First-principles data

| Formula | Space group | Case | Method | Formation energy from the elements [eV per atom] |
|---|---|---|---|---|
| InPd2Dy2 | P4/mbm | - | r²SCAN | -0.96 |
| Sn3Ti2O10 | Cmm2 | - | r²SCAN | -2.42 |
| TiGe | Pnma | no spin | r²SCAN | -0.63 |
| InBa2O3I | P4/nmm | - | r²SCAN | -2.38 |